Calculations on SnAl$_{2}$Fe$_{3}$ [P$\bar{3}$m1] with r2SCAN (remark: doubtful) yield an E$_{form}$ of 0.11 eV atom⁻¹.